Compound	Symmetry	Case	Theory	Remark	Result	measured
Ti2Ru3RhAl2	Pmm2	neutral Ru vacancy (VRu) (next to 2 Al and 6 Ti), 32-atom cell, from the pure elements	r²SCAN+rVV10	-	formation energy 2.92 eV	-
PdAg5Sn2	P3m1	(11-20) surface, 4.6 Å film	PBEsol	-	average DOS within approximately ±0.2 eV of the Fermi level 0.370 states/eV per atom	-
Bi5SbSe3Te6	Cm	sheet, 1 layer	HSE06+D3(BJ)	doubtful	CBM depth below vacuum 4.59 eV	-
cubic cuprous nitride	-	Ag dopant on a Cu site (AgCu), 1 in 24	vdW-DF-C09	-	calculated widest band gap in the vicinity of the Fermi level 0.262 eV; calculated HOMO-LUMO gap 0.262 eV	undoped Cu3N (Pm-3m): band gap 1.75 eV
Pd8AuSn6	R-3	Pt dopant on a Pd site (PtPd) (12-fold site), 1 in 16	PBEsol	-	substitution energy 0.25 eV	-
RuNi2Cu2Al5	Amm2	-	PBEsol	-	bulk modulus 166 GPa	-
BaMnCoP2 (100) surface	I-4m2	7.6 Å film	r²SCAN+rVV10	doubtful	work function φ 3.49 eV	-
Pb2Sn2SeSTe2	Pmm2	-	PET-OMAD-S (machine-learned potential)	-	ΔE_f -0.38 eV/atom	-